DFT results

Task: estimate the r²SCAN result for Y3Pt5 (Cmcm).
Answer: unscreened free-carrier plasma energy ħω_p 3.46 eV, lowest principal unscreened plasma frequency 3.32 eV, lowest plasmon energy 12.41 eV, plasmonic quality factor −ε_1/ε_2 at 633 nm 0.03, solar absorptance α_s (opaque) 42 % and T_lum (film thickness 10 nm) 21 %

Q: What does r²SCAN give for F6GeZn2 (P-31m)?
A: The energy above the convex hull is 108 meV/atom, the cohesive energy of the solid is 3.71 eV/atom and the volumetric mass density is 4.58 g cm⁻³.

Q: What does r²SCAN give for Ca4Rh7Sn6 (Im-3m)?
A: The V_zz(Ca) is 4.09 ×10²¹ V/m², the η of the EFG at Ca is 0.00, the Ca quadrupolar coupling constant C_Q (absolute value) is 4.04 MHz, the maximum calcium nuclear quadrupole resonance (NQR) frequency is 0.865 MHz, the V_zz(Sn) is 4.44 ×10²¹ V/m² and the η of the EFG at Sn is 0.00.

Q: What does r²SCAN+rVV10 give for BaIn2Sb (P4mm)?
A: The Sb 5s-band center vs. E_F (occupied states) is -9.21 eV, the 5p-projected electron count per Sb site in the occupied bands is 4.0 and the Sb 5p-band center vs. E_F (occupied states) is -2.50 eV.

Q: What does r²SCAN give for La4PPd12 (I4mm)?
A: The ρλ product along the least favorable axis is 31.1 ×10⁻¹⁶ Ω m².

Q: What does r²SCAN give for Lu3AlO6 (R-3)?
A: The 2p-projected electron count per O site in the occupied bands is 5.0 and the occupied O 2p band center relative to the valence band maximum is -2.15 eV.

Task: estimate the r²SCAN+rVV10 result for InS2Sb (R-3m).
Answer: density of states at the Fermi energy 0.15 per eV per atom

Task: estimate the HSE06 result for Ba3Cu2Sb4Zn2 (P-3m1).
Answer: calculated band gap including spin-orbit coupling 0.00 eV

Task: estimate the r²SCAN result for Al4Cu2La3 (C2/m).
Answer: 3p-projected electron count per Al site in the occupied bands 2.2 and Al 3p-band center vs. E_F (occupied states) -1.99 eV

Q: What does HSE06 give for F6H8N2NaV (C2/m)?
A: The max abs(m) in V atomic spheres is 1.54 μB.

Task: estimate the r²SCAN+rVV10 result for Tl2CaTa2O7 (C2/m).
Answer: Bader partial charge averaged over Tl sites 0.75 e, Bader partial charge averaged over Ca sites 1.65 e, Bader partial charge averaged over Ta sites 3.02 e and Bader partial charge averaged over O sites -1.31 e

Task: estimate the r²SCAN+rVV10 result for BeTe2Zn (R3m).
Answer: ratio of bulk modulus to shear modulus 1.76, longitudinal wave velocity 4.26 km s⁻¹, shear-wave speed c_s 2.42 km s⁻¹, Debye velocity 2.69 km s⁻¹, T_Debye 273 K and κ_ph,min 0.59 W/(m K)

Q: What does r²SCAN give for Ag6Ga2In3 (P-1)?
A: The nearest-neighbour Ag–Ga distance is 2.66 angstrom and the nearest-neighbour Ag–In distance is 2.81 angstrom.

Q: What does r²SCAN+U give for Cr2F8MnZn (C2/m)?
A: The T_C is 20 K, the mean-field critical temperature is 34 K, the Curie–Weiss temperature is -13 K, the total magnon bandwidth W_mag is 6.6 meV, the quadratic spin-wave dispersion coefficient is 23 meV Å² and the exchange stiffness parameter is 0.18 pJ/m.

Task: estimate the r²SCAN result for B2Pt2Rh3 (C2/m).
Answer: ħω_p 4.29 eV, rms Fermi velocity ⟨v_F²⟩^(1/2) 3.21 ×10⁵ m/s, ρ_0λ product 9.84 ×10⁻¹⁶ Ω m², minimum plasma frequency 3.23 eV, maximum plasma energy ħω_p 5.51 eV and ρλ product along the best axis 6.35 ×10⁻¹⁶ Ω m²

Q: What does r²SCAN give for SrIr6In6 (Immm)?
A: The reflectivity (450 nm) is 50 %, the reflectivity (550 nm) is 58 %, the reflectivity (633 nm) is 56 % and the reflectivity (650 nm) is 56 %.

Q: What does r²SCAN give for AcO12Os3Tl2 (R-3m)?
A: The V/N is 14.2 Å³/atom.

Task: estimate the r²SCAN+U result for alluaudite-type AgAs3H2Mn3O12.
Answer: energy above the convex hull 0.0 meV/atom and volumetric mass density 4.60 g cm⁻³

Task: estimate the r²SCAN result for Mg8Pd2Pt (Immm).
Answer: ρλ product along the least favorable axis 27.2 ×10⁻¹⁶ Ω m²

Q: What does r²SCAN give for Co5Fe2Pt5 (C2/m)?
A: The saturation magnetization is 1.34 T and the spin polarization ratio at the Fermi level is -60 %.

Task: estimate the r²SCAN result for B4K2O7 (P-1).
Answer: energy above the convex hull 0.0 meV/atom, cohesive energy of the solid 6.13 eV/atom and volumetric mass density 2.50 g cm⁻³

Q: What does r²SCAN give for La2PdAu3As4 (P-4m2)?
A: The reflectivity (450 nm) is 50 %, the reflectivity (550 nm) is 52 %, the reflectivity (633 nm) is 52 % and the reflectivity (650 nm) is 52 %.

Q: What does r²SCAN give for Ag2F14MgZr2 (C2/m)?
A: The effective mass of electrons along the crystallographic b axis is 1.8 m0, the electron effective mass at 3° from the normal to the bc plane is 21 m0 and the electron mass 3° off the c-axis is 39 m0.

Task: estimate the r²SCAN result for Sc4YZr (Amm2).
Answer: 4d-projected electron count per Y site in the occupied bands 2.4, Y 4d-band center vs. E_F (occupied states) -1.07 eV, 3d-projected electron count per Sc site in the occupied bands 1.8, Sc 3d-band center vs. E_F (occupied states) -0.89 eV, 4d-projected electron count per Zr site in the occupied bands 3.2 and Zr 4d-band center vs. E_F (occupied states) -0.97 eV